First-principles data

Crystal; Symmetry; Method; Density of states within about 0.4 eV of the Fermi level [states/eV per atom]
Hf1 Mo3 S6 Te2; P3m1; rVV10; 0.214